bare Ru(0001), reaction Ru(chd)(CO)3 → Ru(chd)(CO)3* (between the inhibitors; Ru(chd)(CO)3 = tricarbonyl(1,3-cyclohexadiene)ruthenium) at a full inhibitor layer of trimethoxy(propyl)silane (bound by Si(nPr)(OMe)3 → SiC6H15O3* + ½ H2; 1.9 per nm²), 1.57 nm² cell, gas at 10 Pa
functional: transition-state theory on optB88-vdW//r2SCAN+rVV10
remark: not checked against measurements; from a constrained structure, not a true saddle; the inhibitors move aside, over an unknown barrier; the top may be a constrained point on the way into the layer; with estimated vibrations
base-10 logarithm of the unimolecular rate constant from the adsorbed state in s⁻¹ at 250 °C: -1.9